{"formula": "amorphous Ta2O5 surface bearing 4.7 OH groups per nm²", "case": "bis(cyclopentadienyl)dimethylhafnium adsorbed, 1.27 nm² of surface per supercell", "xc": "r2SCAN+rVV10", "remark": "one patch of a glass that a learned potential made; the slab has a lower form", "change in surface dipole moment per simulation cell upon adsorption (positive when its positive end faces outward) [e Å]": 0.13, "ZPVE contribution to the adsorption energy [eV]": 0.08, "harmonic adsorption entropy at 250 °C and 1 bar [J/(mol K)]": -207}
{"formula": "LaCuGe2", "sg": "Cmcm", "case": "r2SCAN structure, axes c < a < b", "xc": "PBEsol", "Sharvin conductance per unit area through the (001) plane [×10¹⁵ S/m²]": 0.324, "Sharvin conductance per unit area through the (100) plane [×10¹⁵ S/m²]": 0.332, "Sharvin conductance per unit area through the (010) plane [×10¹⁵ S/m²]": 0.231, "Sharvin conductance per unit area through the (110) plane [×10¹⁵ S/m²]": 0.331, "Sharvin conductance per unit area through the (101) plane [×10¹⁵ S/m²]": 0.306, "Sharvin conductance per unit area through the (011) plane [×10¹⁵ S/m²]": 0.325}
{"formula": "F on O's site in amorphous In-Zn oxide (In:Zn = 1:5)", "case": "at an O site originally bonded to Zn at 1.96 Å, Zn at 1.98 Å, Zn at 2.00 Å, In at 2.23 Å", "xc": "HSE06", "remark": "a learned potential made the glass; not checked against measurements; one site in one model; in a larger cell the conduction band may take its electrons", "(-/+) thermodynamic transition level below the conduction band edge [eV]": -1.10}
{"formula": "orthorhombic Mg2Cu", "sg": "#70", "case": "crystal structure from r²SCAN, cell edges a, b, c in order of increasing length", "xc": "r2SCAN", "Sharvin conductance per unit area through the (001) plane [×10¹⁵ S/m²]": 0.477, "Sharvin conductance per unit area through the (100) plane [×10¹⁵ S/m²]": 0.590, "Sharvin conductance per unit area through the (010) plane [×10¹⁵ S/m²]": 0.533, "Sharvin conductance per unit area through the (110) plane [×10¹⁵ S/m²]": 0.568, "Sharvin conductance per unit area through the (101) plane [×10¹⁵ S/m²]": 0.584, "Sharvin conductance per unit area through the (011) plane [×10¹⁵ S/m²]": 0.518}
{"formula": "a 4-layer stack of InSe in AbbA BccB CbbC BaaB stacking", "case": "sites lettered from the bottom, anions in capitals", "xc": "r2SCAN+rVV10", "remark": "not checked against measurements", "per-interface interlayer cohesive energy [meV/Å²]": 14.86, "electrostatic potential jump from the vacuum below to the vacuum above [mV]": -1.6, "OOP 2D polarization (positive when pointing up) [pC/m]": -0.014}
{"formula": "cubic Ir", "sg": "#225", "case": "vacancy-trapped nitrogen, vacancy creation plus N insertion from a N2 gas reservoir, N–Ir coordination number 3", "xc": "r2SCAN+rVV10 on rescaled r2SCAN geometries", "remark": "not checked against measurements", "energy of solution ΔE_sol (ZPE not included) [eV]": 3.78, "solution energy E_sol with r²SCAN ZPE [eV]": 3.79}
{"formula": "(20-21) twin boundary in WC-type WC", "xc": "r2SCAN", "d_min(C-C) [Å]": 1.47, "shortest C-W contact [Å]": 2.12, "d_min(W-W) [Å]": 2.76}
{"formula": "tetragonal BaNiSn3", "sg": "#107", "case": "structure optimized with r2SCAN", "xc": "r2SCAN + SOC", "Sharvin conductance per unit area through the (001) plane [×10¹⁵ S/m²]": 0.285, "Sharvin conductance per unit area through the (100) plane [×10¹⁵ S/m²]": 0.374, "Sharvin conductance per unit area through the (110) plane [×10¹⁵ S/m²]": 0.366, "Sharvin conductance per unit area through the (101) plane [×10¹⁵ S/m²]": 0.372, "Sharvin conductance per unit area through the (111) plane [×10¹⁵ S/m²]": 0.367}
{"formula": "amorphous Si2N2O functionalized with NH2 at 1.7/nm², OH at 3.4/nm² and NH at 3.4/nm²", "case": "reaction OH* + BuSH → SBu* + H2O (BuSH = butanethiol), 1.18 nm² of surface per supercell", "xc": "optB88-vdW//r2SCAN+rVV10", "remark": "r2SCAN+rVV10 missed its lab check on barriers; its edge-sharing tetrahedra may be unusually reactive; one patch of a glass that a learned potential made; the slab has a lower form", "activation barrier from the adsorbed state [eV]": 1.51, "E_TS relative to the separated reactants [eV]": 0.66}
{"formula": "hydroxylated monoclinic HfO2 (-111) facet with 2.3 terminal OH and 2.3 μ-OH groups per nm²", "case": "surface Hf atom (bonded to 6 O, and to O of the adsorbate; 1.8 Å below the adsorbate-free surface's top heavy atom) beside intact adsorbed H2O, θ = 0.76 nm⁻²", "xc": "r2SCAN ΔSCF on r2SCAN+rVV10 geometries", "remark": "its lab check passed, but had no case like this; less sure for a transition metal in a compound", "hafnium 4f7/2 core-electron binding energy shift (ΔCEBE) from the same level in the substrate [eV]": 0.15, "Hf 4f7/2 initial-state shift vs. the substrate line [eV]": 0.04, "final-state term of ΔE_B(Hf 4f7/2) relative to the substrate peak [eV]": 0.11}
{"formula": "(11-20) surface of hexagonal close-packed ruthenium with one adsorbed nitrogen atom per surface cell", "case": "simulation cell covering 80 Å² of surface", "xc": "PBEsol + Boltzmann transport", "remark": "the same calculation in r2SCAN missed its lab check", "1 - p (0 for a specular surface)": 0.783, "one surface's contribution to (ρ − ρ_0)d in a thick film, averaged over all current directions [μΩ cm nm]": 6.05, "thickness-normalised excess resistivity Δρ·d for one surface of a thick film, current in the [0001] direction [μΩ cm nm]": 3.10, "thickness-normalised excess resistivity Δρ·d for one surface of a thick film, current in the [1-100] direction [μΩ cm nm]": 9.01, "diffuse-scattering cross-section of a single defect [Å²]": 13.2, "added resistivity × thickness versus the clean surface, scaled to one defect per nm² [μΩ cm nm]": 1.02}
{"formula": "gaseous InMe2Et", "case": "name: ethyldimethylindium", "xc": "CCSD(T)//ωB97X-D3(BJ)", "remark": "not checked against measurements", "VIE [eV]": 8.69, "adiabatic ionization potential [eV]": 7.66, "adiabatic electron affinity EA_ad [eV]": 0.31, "negative-ion vertical detachment energy [eV]": 1.01}
{"formula": "amorphous InGaZnO4 with a low mass density of 5.53 g cm⁻³", "case": "In atom (with a share of the trapped electrons; neighbours O at 2.16, 2.22, 2.23 and 2.26 Å; nearest metal Zn at 2.95 Å; 2.74 Å from the defect) at interstitial H (charge -1; as a hydroxyl; nearest metals In at 2.6 Å, In at 2.7 Å, In at 2.9 Å, Ga at 3.1 Å and In at 3.3 Å)", "xc": "r2SCAN", "remark": "a learned potential made the glass; metals trap two of the electrons, and in HSE06 such forms are almost never as stable as charge +1", "change in s-orbital occupation in the atomic sphere relative to the same atom in the defect-free structure": 0.07}
{"formula": "SiHF(ads) on NiSi(111) with Ni/Si termination", "xc": "RPBE//rev-vdW-DF2", "remark": "the same calculation in rev-vdW-DF2 missed its lab check", "reaction energy to form it from the gases HF, SiH4 and H2 [eV]": -1.46}
{"formula": "P substituting for one Mo atom at a depth of 1.4 Å in Mo(100)", "xc": "rev-vdW-DF2", "remark": "this method missed its lab check on pure metals", "energy change on replacing one molybdenum atom with phosphorus drawn from gaseous PH3 less 3/2 H2, the removed atom going to solid molybdenum [eV]": -0.43, "energy of segregation from the corresponding site 4.6 Å deep to this site (negative if favorable) [eV]": -0.54}
{"formula": "tetragonal (P42/nmc) HfO2 with Y on 6.25% of the cation sites, compensating vacancies on 1.56% of the O sites and uncompensated vacancies on 1.56% of the O sites", "case": "stress-free, one quasi-random Hf30Y2O62 cell", "xc": "r2SCAN+rVV10", "remark": "the tetragonal cell is distorted, and is tetragonal only on average", "cell volume divided by the number of cation sites [Å3]": 33.24}
{"formula": "orthorhombic WGe2", "sg": "#62", "case": "r2SCAN-relaxed structure, b < a < c", "xc": "r2SCAN", "average Fermi velocity [×10⁵ m/s]": 4.06}
{"formula": "BaZrO3 (structure type: defect pyrochlore)", "case": "stress-free, space group Fd-3m", "xc": "HSE06 on r2SCAN+rVV10 geometries", "remark": "not checked against measurements; the defect-pyrochlore cell's phonons weren't tested", "computed energy gap [eV]": 1.30}
{"formula": "amorphous indium gallium zinc oxide with an atomic ratio of In:Ga:Zn = 10:1:1", "case": "12 O atoms (those within 4 Å of the defect) at an O vacancy holding one H (charge +1; as H on metal; the missing O was bonded to 3 In; nearest metals In at 2.1 Å, In at 2.3 Å, In at 2.4 Å, In at 2.9 Å and Zn at 3.2 Å)", "xc": "r2SCAN", "remark": "not checked against measurements; a learned potential made the glass; without the cell's charged background, about 0.2 eV higher per unit of positive charge", "mean initial-state O 1s core-level shift (CLS) in binding energy vs. the same atoms without the defect [eV]": 0.12}
{"formula": "Al–Cl pair (neutral atoms, isolated)", "case": "pair energy minus the sum of the isolated-atom energies, lowest state found", "xc": "scalar-relativistic ωB97M-V", "remark": "not checked against measurements", "two-body interaction energy at 1.5 Å separation [eV]": 2.604, "two-body interaction energy at 1.6 Å separation [eV]": -0.688, "two-body interaction energy at 1.8 Å separation [eV]": -4.061}
{"formula": "amorphous phase of Si3N4", "case": "reaction Si-N + HCl → Si-Cl + H-N of one molecule with one Si-N bond, 3-bond average, typical sites", "xc": "rev-vdW-DF2 on r2SCAN+rVV10 geometries", "remark": "the same calculation in r2SCAN+rVV10 missed its lab check on reaction energies; a learned potential made the glass; many such bonds gave no path; at some sites the attacked bond doesn't fully break", "overall reaction energy from the free gas molecule and guest-free glass to the product (negative if downhill) [eV]": 2.17}
{"formula": "protolysis transition state (Al(CH3)3 + (CH3)3CNH2 → Al((CH3)3CNH)(CH3)2 + CH4, gas phase)", "case": "singlet pathway", "xc": "ωB97X-D3(BJ)", "unsigned imaginary frequency ν_i [cm-1]": 1525, "Al···H separation in the additional bonding contact between the reactants [Å]": 1.80, "Mayer bond order (MBO) of the additional Al–H bond linking the reactants": 0.18, "overall charge on the first reactant's atoms by Hirshfeld (stockholder) partitioning [e]": -0.05}
{"formula": "K adatom on a free-standing h-BN monolayer with a 21.8° 5-7 grain boundary with B-B bonds", "case": "adsorbed from above, 96-atom sheet supercell", "xc": "HSE06+rVV10 on r2SCAN+rVV10 geometries", "remark": "the cell has a second, opposite boundary", "HOMO level, with the atom-side vacuum level as zero [eV]": -2.38, "lowest unoccupied level relative to vacuum on the atom side [eV]": -1.60}
{"formula": "interstitial H near the interface of Si3N4 on the polar faces of GaN", "case": "0.9 Å into the amorphous Si3N4 from interface 2, the N face, (000-1), of GaN against Si3N4, bonded to 1 N at charge +1, bonded to 1 Si at charge -1", "xc": "r2SCAN", "remark": "one site in one model; a metastable level in HSE06; the same calculation in HSE06 missed its lab check", "0/-1 trap level above the GaN valence band edge [eV]": 0.78}
{"formula": "orthorhombic LiSrGe2", "sg": "#62", "case": "r2SCAN-relaxed structure, b < a < c", "xc": "r2SCAN + SOC + Boltzmann transport with a constant mean free path", "remark": "the same calculation in r2SCAN missed its lab check; so anisotropic that a polycrystal's value can lie far from the mean", "Hall carrier density at 295 K from the absolute value of the average Hall coefficient [×10²² cm⁻³]": 1.31, "μ_Hall/ℓ (T = 295 K, MFP ℓ in nm) [cm2/V·s]": 1.49}
{"formula": "wurtzite GaN with Sc on 33.3% of the cation sites", "case": "(0001) film at -3% biaxial strain, one quasi-random Ga32Sc16N48 cell", "xc": "r2SCAN+rVV10", "cell volume divided by the number of cation sites [Å3]": 23.71, "c/a": 1.670, "mean wurtzite internal parameter u": 0.3736, "mean in-plane stress (tensile positive) [GPa]": -9.8}
{"formula": "gas-phase dissociation MgCl(OEt) → Mg(OEt) + Cl", "xc": "r2SCAN-D4//ωB97X-D3(BJ)", "remark": "not checked against measurements", "energy required to break the bond at T = 0 K [eV]": 4.72}
{"formula": "phosphorus at the coincidence-lattice interface of rhodium (111) with the tantalum-terminated (0001) face of WC-type TaN", "case": "solute on an Rh site 1.3 Å from the interface, one per 1.00 nm², 16:13 cell match, 13.9° rotation, TaN strain 1.5% and 1.5%", "xc": "r2SCAN", "remark": "not checked against measurements; an idealized interface, with no sites tried inside the TaN", "solute binding energy relative to a substitutional site in bulk Rh, negative if bound [eV]": -0.71}
{"formula": "initially bare GaN(10-10), after replacing 3.0 N per nm² by 3 Cl each", "case": "reaction N(surface) + 3/2 Cl2(g) → 3 Cl(surface) + 1/2 N2(g), 0.99 nm² cell", "xc": "HSE06//r2SCAN+rVV10", "remark": "not checked against measurements; a rebuilt layer, which a real surface needn't reach", "integral reaction energy at this coverage, averaged from zero coverage [eV]": -5.21}
{"formula": "alpha-phase Al2O3 with a clean exposed (0001) plane", "case": "ordered monolayer of the amine C12H27N (R-NH2 → RNH2*, R = dodecyl), coverage 3.41 molecules nm⁻², 2 per surface cell", "xc": "r2SCAN+rVV10 on rev-vdW-DF2 geometries", "remark": "not checked against measurements", "SAM formation energy per molecule vs the unfunctionalized surface and gas-phase precursor (negative if exothermic) [eV]": -2.79}
{"formula": "the reaction SiBr3* → SiBr2* + Br* on W(110)", "xc": "optB88-vdW//rev-vdW-DF2", "remark": "the same calculation in rev-vdW-DF2 missed its lab check; a reactant or product has no intact minimum; further bonds break past the saddle", "E_TS − E_IS, with the adsorbed reactant as initial state [eV]": 0.03}
{"formula": "CHCH2CCCH* → CH2CCCH* + CH* on Rh(211)", "xc": "harmonic transition-state theory on RPBE//rev-vdW-DF2", "lg(k_fwd/s⁻¹) at 200 °C": 5.6, "lg(k_fwd/s⁻¹) at 300 °C": 7.0, "lg(k_fwd/s⁻¹) at 400 °C": 8.0, "300 °C reverse rate constant per site at unit coverages, log10(k/s⁻¹)": 1.7}